r²SCAN molecular dynamics gives one impact of a neutral 50 eV Ar atom on α-cristobalite SiO2(101) with 4.9 single silanols per nm², after adding 2.5 HF per nm² (incident along the normal, aimed at a point 0.1 Å from the highest Si atom, on a line that passes 0.65 Å from F 0.4 Å above the top and 0.10 Å from Si 1.1 Å below the top, slab at 0 K, depths below the host's highest atom, negative above it) (remark: the total energy wasn't well conserved; one trajectory, not a mean) a kinetic energy of the slab (at 226.9 fs) of 12.67 eV and a kinetic energy of the slab (at 550.6 fs) of 3.75 eV.
r²SCAN molecular dynamics gives one impact of a neutral 5 eV H atom on H-Si(100)(2×1) with one Si-H bond on each dimer atom (perpendicular incidence, path 1.92 Å from one Si lying 1.2 Å below the top and 0.14 Å from a second Si lying 2.5 Å below the top, slab temperature 0 K, depths referenced to the highest host atom, positive downward) (remark: one trajectory, not a mean) a kinetic energy of the slab (at 12.9 fs) of 0.13 eV, a kinetic energy of the slab (at 13.2 fs) of 0.23 eV, a kinetic energy of the slab (at 18 fs) of 0.69 eV, a kinetic energy of the slab (at 24.4 fs) of 0.47 eV, a kinetic energy of the slab (at 31.1 fs) of 0.25 eV and a kinetic energy of the slab (at 35.6 fs) of 0.26 eV.
r²SCAN molecular dynamics gives one impact of a neutral 25 eV H atom on bare TiN(100) surface (normal incidence, aimed 0.1 Å from the highest Ti atom, along a line passing 0.10 Å from Ti 0.2 Å below the top and 0.10 Å from N 2.2 Å below the top, slab at 0 K, depths measured down from the host's highest atom, negative above it) (remark: the pseudopotentials make the closest collision's repulsion too high; one trajectory, not a mean; leaves out the loss to the electrons, which may be larger) a kinetic energy of the slab (at 5.5 fs) of 1.63 eV, a kinetic energy of the slab (at 6.4 fs) of 1.54 eV and a kinetic energy of the slab (at 48.1 fs) of 0.97 eV.
r²SCAN molecular dynamics gives one impact of a neutral 75 eV Ar atom on m-HfO2(-111) fluorinated to 18.3 F atoms/nm² (incident along the normal, aimed at a point 0.1 Å from the middle of the widest gap between the top atoms, on a line that passes 1.73 Å from F 1.0 Å above the top and 1.85 Å from F 0.3 Å above the top, slab at 0 K, depths below the host's highest atom, negative above it) (remark: one trajectory, not a mean) a kinetic energy of the slab (at 0.7 fs) of 0.00 eV, a kinetic energy of the slab (at 4.1 fs) of 0.00 eV, a kinetic energy of the slab (at 7.5 fs) of 0.00 eV, a kinetic energy of the slab (at 11 fs) of 0.07 eV, a kinetic energy of the slab (at 14.5 fs) of 0.66 eV and a kinetic energy of the slab (at 19.5 fs) of 10.75 eV.